Calculated properties

compound; system; method; q_Mo (Hirshfeld, product 1) [e]; length of the newly formed Si–F bond in the second product [Å]; Si–F Mayer bond order in the second product (new bond); q(Si) (Hirshfeld, second product) [e]
gas-phase reaction MoF6 + Si(NH2)3 → MoF5 + SiF(NH2)3; "second reactant: a molecular model of a K centre, which is a threefold Si with an unpaired electron; surface modeled: silicon nitride"; ωB97X-D3(BJ); 1.08; 1.61; 1.09; 0.50